{"compound": "c-Si", "system": "nearest-neighbor Pt_Si–C_Si pair, charge -1, spin 1/2, about Cs symmetry, nucleus: Si with 4 Si at 2.35 to 2.39 Å, 5.44 Å from the atom with the most spin", "method": "hybrid DFT (HSE06)", "integrated spin magnetization in the atom's Voronoi volume [electrons]": 0.018, "s-orbital spin population in the atom's PAW sphere [electrons]": 0.004, "local p-channel spin population (PAW-sphere projection) [electrons]": 0.007}
{"compound": "4H-SiC", "system": "Feᵢ, 4H polytype, charge +1, spin 3/2, about C3v symmetry, nucleus: Fe with 6 C at 2.08 to 2.37 Å and 6 Si at 2.15 to 2.48 Å, part of the defect and with the most spin", "method": "PBEsol on HSE06 geometries", "integrated spin magnetization in the atom's Voronoi volume [electrons]": 2.260}